DFT results

At the HSE06 level, the (101) surface of Nb5WMo4 (P4/mmm) (12.5 Å film) shows a computed E_gap of 0.00 eV.
According to HSE06, the (010) surface of MnP-type IrSi (Pnma) (9.7 Å film) has a computed E_gap of 0.00 eV.
At the HSE06 level, a (100)-oriented Pb₅Se₂Te₃ surface (Immm) (t_film = 6.7 Å) (remark: doubtful: the cells may differ in a second way, such as a distortion that only some of them made, so their differences needn't come from the stated change) shows a computed E_gap of 0.82 eV.
According to PBEsol, a (100)-oriented V₄NiGa surface (Cmmm) (t_film = 5.9 Å) has a computed E_gap of 0.00 eV.
At the LDA level, a (001)-oriented CaZnO₂ surface (Pnma) (t_film = 16.0 Å) shows a computed E_gap of 1.58 eV.
According to HSE06, Zr₃C₂O (C2/m) has a computed E_gap of 0.00 eV.
According to HSE12s, magnesium acetylide (MgC₂) (C2/m) has a computed E_gap of 3.70 eV.
At the PBEsol level, a (100)-oriented RbMgMnCl₆ surface (C2) (t_film = 9.8 Å) shows a computed E_gap of 0.55 eV.
At the HSE06 level, Ba₃AlO (Pm3̄m) shows a computed E_gap of 0.00 eV.
At the HSE12s level, a (010)-oriented Mn₂Ta₂O₇ surface (C2/m) (t_film = 8.9 Å) (remark: not the ground state) shows a computed E_gap of 4.48 eV.
According to r²SCAN, MgZnAg₄Si₂S₈ (Amm2) has a computed E_gap of 1.71 eV.
At the HSEsol level, Ru₂Co₃Al₅ (P4/mmm) shows a computed E_gap of 0.00 eV.
At the HSE06 level, double perovskite Ca₂NiWO₆ shows a computed E_gap of 4.06 eV.
At the vdW-DF-C09 level, Tl2HfCl4I2 (C2/m) shows a computed E_gap of 2.65 eV.
At the GW (G₀W₀@r²SCAN) level, Ca2PbBr6 (P-31m) shows a computed E_gap of 5.43 eV.
At the HSE12+SOC level, the (100) surface of Y2IrNi (P21/m) (15.6 Å film) shows a computed E_gap of 0.00 eV.